ωB97M-V//PBE0-D3(BJ) predicts that gaseous Ru(acnac)2 (acnac: 4-methylamino-3-penten-2-onato) has an E(S=0) − E(S=1) of 33.7 kJ/mol. LAK on r²SCAN geometries gives an In atom (bonded to 6 O; 3.80 Å from the defect) at an O vacancy (charge +2; the missing O was bonded to 3 In and 1 Zn; nearest metals Zn at 2.1 Å, In at 2.2 Å, In at 2.3 Å, In at 2.3 Å and Ga at 3.4 Å) in amorphous In-Ga-Zn oxide (In:Ga:Zn = 10:1:1) (remark: such values missed their lab check, which had only other elements; a learned potential made the glass) a C_Q(¹¹⁵In) of 213 MHz. rev-vdW-DF2 predicts that the reaction Ni(CH3CH(CH3)NC(CH3)NC(CH3)CH3)(iPr-amd)* → Ni(iPr-amd)* + CH3CH(CH3)NC(CH3)NC(CH3)CH3* on Ni-terminated δ-Ni2Si(100) (axes b < a < c) (iPr-amd: N,N'-diisopropylacetamidinate) has a breaking Ni-N bond distance at the TS of 2.20 Å, an abs(ν_imag) at the TS, rigid slab of 43 cm^-1, a total net Bader charge of the adsorbed species in the TS geometry of -0.63 e and a ZPVE correction to the forward barrier height of -0.02 eV. HSE06 on r²SCAN geometries gives an In atom (bonded to 4 O; to 5 O without the defect; 2.79 Å from the defect) at an O vacancy holding two H (charge 0; as two H on metals; the missing O was bonded to 3 In and 1 Ga; nearest metals Ga at 1.9 Å, In at 2.3 Å, In at 2.4 Å, In at 2.8 Å and In at 3.6 Å) in InGaZnO4 (amorphous, low density, 5.53 g/cm³) (remark: such values missed their lab check, which had only other elements; a learned potential made the glass; includes a lasting rearrangement of the glass) a C_Q(¹¹⁵In) of -231 MHz. LAK + Boltzmann transport gives clean Al-terminated NiAl(100) surface (CsCl-type structure) (131 Å² surface supercell) (remark: the same calculation in r2SCAN missed its lab check on pure metals) a 1 - p (0 for a specular surface) of 0.021, a resistivity increase due to surface scattering times film thickness, per surface, for thick films of 0.24 μΩ cm nm, a 1 - p, unrelaxed (0 for a specular surface) of 0.016 and a Δρ·d per surface, thick-film limit, p = 0 of 11.29 μΩ cm nm. CCSD(T)//ωB97X-D3(BJ) gives gaseous SiCpF (name: (cyclopentadienyl)fluorosilicon) (remark: not checked against measurements) an IP_vert of 9.14 eV and an AIE of 8.34 eV. rev-vdW-DF2 gives O adatom on Ru(10-15) precovered with 8.9 CO per nm² (in-plane cell area 1.35 nm²) (remark: this method missed its lab check on clean surfaces; the layer rearranges into a higher form than its reference, and a lower one may exist; the search may have missed a lower arrangement of the layer) a formation energy referenced to gas-phase H2O and H2 of 0.13 eV and a change in adsorbate binding energy from the clean surface (positive = weakened, negative = strengthened) of 0.91 eV. r2SCAN predicts that the 12 non-hydroxyl O atoms (those within 4 Å of the defect) at interstitial H (charge -1; as a hydroxyl; nearest metals Zn at 2.4 Å, Ga at 2.4 Å, Ga at 2.9 Å, Ga at 3.1 Å and Ga at 3.6 Å) in amorphous Ga-Zn oxide (Ga:Zn = 5:1) (remark: not checked against measurements; a learned potential made the glass; metals trap two of the electrons, and in HSE06 such forms are almost never as stable as charge +1; includes a lasting rearrangement of the glass; without the cell's charged background, about 0.2 eV higher per unit of positive charge) has a mean O 1s binding energy shift in the initial-state approximation, relative to the same atoms without the defect of -0.01 eV. transition-state theory on rev-vdW-DF2//r²SCAN+rVV10 predicts that methoxo(methyl)bis(methylcyclopentadienyl)hafnium adsorbed on a full inhibitor layer of acetic acid (bound by AcOH + NH2* → C2H3O2* + NH3; 4.3 per nm²), less one molecule per cell, on amorphous Si3N4 with surface densities of 4.3 NH2 and 4.3 NH per nm² (at a gas pressure of 10 Pa, in a 1.16 nm² simulation cell) (remark: not checked against measurements; one patch of a glass that a learned potential made; the slab has a lower form; with estimated vibrations) has a log10 of the equilibrium fractional coverage of the molecular (non-dissociated) precursor state at 250 °C, ignoring its reactions of -6.6. PBEsol with a finer k-mesh on r²SCAN+rVV10 geometries gives a wurtzite-phase GaN(0001) layer between two molybdenum (110) contacts held at the same potential (single-domain slab with 8 cation planes, bcc molybdenum strained to fit it, atomically abrupt interfaces) (remark: the same calculation in r2SCAN+rVV10 missed its lab check; a band edge is near the Fermi level in r2SCAN+rVV10, so carriers may spill into the film; includes any change in the interface's bonding) a Φ_n(P away from electrode) − Φ_n(P toward electrode) of -1.02 eV. DD-PBE0 predicts that interstitial O in amorphous In-Ga-Zn oxide (In:Ga:Zn = 3:2:1) (at a site where it rests at charge 0 as a peroxide ion, with O bonded to In at 2.13 Å, and O bonded to In at 2.26 Å, In at 2.36 Å, In at 2.37 Å) (remark: a learned potential made the glass; not checked against measurements, and a related check on crystals missed; a single hole may be bound too weakly; one site in one model) has an E_CBM - E(0/−) of 0.17 eV, an E_CBM - E(−/2−) of 1.78 eV, an E(0/−) - E_VBM of 3.09 eV and an E(−/2−) - E_VBM of 1.49 eV. r²SCAN-D4//ωB97X-D3(BJ) gives the gas-phase dissociation GeH3(vinyl) → GeH2(vinyl) + H (remark: not checked against measurements) a D_0 of 3.36 eV. HSE06 on r²SCAN geometries gives β-Ga2O3:Tl (C2/m) with [Tl] = 1.6×10²¹ cm⁻³ (4.17% of the Ga sites) (periodic supercell, dopant charge state q = 0, site next to 6 O, undoped r2SCAN cell parameters, site point group m, SOC not included) (remark: not checked against measurements) a M_rms·V_cell for dopant scattering of electrons (q = 0.67 Å⁻¹, states 1.21 eV from E_c) of 130 eV Å³. LAK on r²SCAN geometries gives β-Ga2O3:Sc (C2/m) with [Sc] = 1.6×10²¹ cm⁻³ (4.17% of the Ga sites) (periodic supercell, dopant charge state q = 0, site next to 6 O, undoped r2SCAN cell parameters, site point group m, SOC not included) (remark: not checked against measurements) a ΔE_V on doping (host-core aligned) of -0.018 eV, a band-unfolding weight of the VBM state of 99 %, a scandium character of the valence band edge of 0.1 %, a CBM shift upon doping, with host-core alignment of 0.140 eV, an unfolded weight at the conduction band edge E_c of 96 % and a projection of the CBM state onto Sc of 0.7 %. r²SCAN-D4/SMD//B3LYP-D4 gives the aqueous cleavage of the Ge-Te bond of GeH2(OH)-TeGeH3 (a cluster model of GeTe) by HCl (3 further explicit waters, etchant at 1 mol/L, its parts already together, direct path with no adduct) (remark: this method missed its lab check) an effective activation Gibbs energy at 25 °C (maximum rise above the lowest preceding minimum, reactants included) of 56.8 kJ/mol and a log10 of the Eyring rate constant per bond (s⁻¹) at 25 °C and 1 M preassociated etchant of 2.8. HSE06-D3(BJ)//r²SCAN+rVV10 predicts that the reaction O-H* + AlMe3 → O-AlMe2* + CH4 (AlMe3 = trimethylaluminium) on Cu2O(100) with 5.6 bridging OH per 100 Å² (model for the native oxide on copper) (A = 1.43 nm² per cell) (remark: r2SCAN+rVV10 missed its lab check on barriers) has an E_a from the adsorbed state of 0.52 eV and a transition-state energy referenced to the reactants at infinite separation of -0.98 eV. r²SCAN+rVV10 predicts that a free-standing (011) film of 5 cation layers cut from polar orthorhombic (Pmn21) HfO2 (indexed on a 3.4 × 5.1 × 3.8 Å cell, in-plane lattice relaxed, with areas as cut, bare, faces named by its polarization as cut) (remark: not checked against measurements; the film left that phase as it relaxed, and what it became depends on the search) has an ECN of cation layer 1 from the P+ surface of 5.9, an ECN of cation layer 2 from the P+ surface of 6.8, an ECN of cation layer 3 from the P+ surface of 6.8, an ECN of cation layer 4 from the P+ surface of 6.8 and an ECN of cation layer 5 from the P+ surface of 5.9. transition-state theory on HSE06-D3(BJ)//r²SCAN+rVV10 with a CCSD(T) cluster correction gives the reaction Cl* + H* → HCl(g) (recombinative desorption) at two bonded surface atoms (Ge-Cl and Ge-H) on otherwise H-passivated Si(110) surface (A = 1.25 nm² per surface cell) (remark: r2SCAN+rVV10 missed its lab check on barriers; the products lie above the transition state) a log₁₀ of the first-order rate constant for barrier crossing at 400 °C, in s⁻¹ of -3.1, a log₁₀ of the first-order rate constant for barrier crossing at 600 °C, in s⁻¹ of 0.7, a log₁₀ of the first-order rate constant for barrier crossing at 800 °C, in s⁻¹ of 3.1 and a log₁₀ of the first-order rate constant for barrier crossing at 1000 °C, in s⁻¹ of 4.7. HSE06 on r²SCAN+rVV10 geometries predicts that monoclinic (P21/c) ZrO2 with Ca on 3.12% of the cation sites and compensating vacancies on 1.56% of the O sites (clamped to the polar phase's (001) plane at 0% biaxial strain, in its own lowest orientation, one quasi-random Zr31CaO63 cell) (remark: not checked against measurements) has a film energy relative to the polar orthorhombic phase (Pca2_1) film of -47.7 meV per formula unit. r2SCAN predicts that an ordered alloy with Sn substituting for 1 of 16 C atoms in carbon in #227 (F-43m C15Sn cell, zero net charge, [111] tensile loading, transverse and shear stresses relaxed) (remark: not checked against measurements; earlier instabilities weren't tested) has a tensile σ_ideal (first true-stress peak) of 16.4 GPa and an engineering tensile strain at peak stress of 5.0 %. PBEsol predicts that the band of the Si-Cl stretch of Cl bonded to Si (one mode per cell) at the reacting site before the step SiCl2(g) + Cl* → SiCl3* (at a surface Si atom) on Cl-passivated Si(001)-2×1 (in-plane cell area of 2.4 nm²) has a mean internuclear distance r of the bonds taking part in the stretch of 2.062 Å. r²SCAN+rVV10 predicts that vanadium on W's site in free-standing monolayer WSe2 (2H) under 4% biaxial tension (remark: a lower bound, as the guest's own compounds aren't counted; not checked against measurements) has a neutral dopant formation energy in W-rich conditions with bcc V as the dopant reference of -0.51 eV and a neutral dopant formation energy in Se-rich conditions with bcc V as the dopant reference of -1.99 eV. RPBE predicts that the Mo vacancy on Mo/Si-terminated A15 Mo3Si(211) (ideal surface with the energetically preferred termination) (remark: the same calculation in r2SCAN missed its lab check on pure metals' adatoms; this ideal face wouldn't be stable in equilibrium) has a hopping barrier across [01-1] of 1.81 eV and a ΔE_f + ΔE_m for diffusive transport perpendicular to [01-1], stoichiometric crystal at 300 °C of 2.31 eV. HISS predicts that O interstitial in amorphous In-Ga-Zn-O (In:Ga:Zn = 2:1:3) (at a site where it rests at charge 0 as a peroxide ion, with O bonded to Ga at 1.91 Å, In at 2.38 Å, and O bonded to Zn at 2.01 Å, Zn at 2.02 Å, Zn at 2.15 Å) (remark: a learned potential made the glass; not checked against measurements, and a related check on crystals missed; one site in one model; includes a lasting rearrangement of the glass) has an E_CBM - E(0/2−) of 1.19 eV and an E(0/2−) - E_VBM of 1.81 eV.